Simulation summary

With HSE06 + spin-orbit coupling, we obtain for electrons in orthorhombic GeS [Pnma] a thermopower S with 1e+18 carriers/cm³ at 300 K of -574 uV/K, a thermopower S with 1e+19 carriers/cm³ at 300 K of -377 uV/K, a thermopower S with 1e+20 carriers/cm³ at 300 K of -193 uV/K and a thermopower S with 1e+21 carriers/cm³ at 300 K of -49 uV/K.

Calculations on BaSn3O4 [P-62c] with r²SCAN yield a √⟨u²⟩ per Cartesian component for Ba at 0 K of 0.039 Å, a √⟨u²⟩ per Cartesian component for Sn at 0 K of 0.038 Å and a √⟨u²⟩ per Cartesian component for O at 0 K of 0.063 Å.

With r2SCAN+U, we obtain for Sr2FeO3Cl [P4/nmm] an rms thermal displacement of Cl atoms parallel to c at 298 K of 0.107 Å and a Cl RMS displacement ⊥ c at 298 K of 0.097 Å.

With r²SCAN, we obtain for AgPtTeO6 [C2/c] a √⟨u_a²⟩ of Te at 298 K of 0.059 Å, a root-mean-square displacement of tellurium atoms along b at 298 K of 0.058 Å, an rms thermal displacement of Te atoms parallel to c at 298 K of 0.078 Å, a √⟨u_a²⟩ of O at 298 K of 0.083 Å, a root-mean-square displacement of oxygen atoms along b at 298 K of 0.082 Å and an rms thermal displacement of O atoms parallel to c at 298 K of 0.096 Å.

Calculations on hexagonal ditantalum nitride [P-31m] (300 K) with r²SCAN yield a size of cubic forces relative to harmonic forces in per cent for classical thermal motion of 12, a four-phonon share of heat-carrying phonon scattering in per cent of 8 and a coherence contribution to lattice thermal conductivity in percent of 0.00.

With r²SCAN, we obtain for beta-strontium orthosilicate [P21/c] (300 K) a size of cubic forces relative to harmonic forces in per cent for classical thermal motion of 15, a four-phonon share of heat-carrying phonon scattering in per cent of 12 and a coherence contribution to lattice thermal conductivity in percent of 24.

Calculations on electron carriers in I-copper tungsten sulfide [I-42m] with HSE06 + spin-orbit coupling yield a peak thermoelectric power factor per relaxation time at 300 K for a thermopower magnitude of 100 μV/K or more of 6.2 ×10¹⁰ W/(m K² s).

Calculations on Ba6Te5S [C2/m] (300 K) with r2SCAN+rVV10 yield a phonon thermal conductivity in the a direction inside one 100 nm grain of 2.4 W m⁻¹ K⁻¹, a κL along b in a single 100 nm grain of 2.0 W m⁻¹ K⁻¹ and a lattice thermal conductivity κL of an individual 100 nm crystallite along the c axis of 2.3 W m⁻¹ K⁻¹.